Nb2Se3S, isolated sheet; rSCAN (remark: doubtful: it includes the strain energy of another functional's geometry); enthalpy of mixing from the two-dimensional end members NbS2 and NbSe2 of the same structure type -6.936 meV per atom